compound & symmetry & case & functional & result \\
\hline
AlF3 & Pm-3m & -2% biaxial strain in the (001) plane & GGA-PBEsol & energy relative to the unstrained cell 10.66 meV/atom; mean in-plane stress, positive in tension -7.659 GPa \\
Hf1 S1 Se5 Sn2 & - & 2D form, biaxial in-plane strain ε = +1.5% & DFT-LDA & energy relative to the unstrained cell 3.950 meV/atom; mean in-plane stress, positive in tension 1.142 N/m \\